First-principles data

We ran r²SCAN on a Si dangling bond (backed by two Si and one O) near the interface of HfSiO4 on Si(001) (0.7 Å into the Si from interface 1, the upper (001) face of Si against HfSiO4, total charge +1, reaction: Si-H + H in a bond of the channel → bare Si + H2) (remark: one path at one site in one model; the reactants have a lower arrangement; the same calculation in HSE06 missed its lab check) and found that its energy of the initial state with respect to a lone neutral dangling bond, a free H2 molecule and a hole at the Si VBM is -0.29 eV.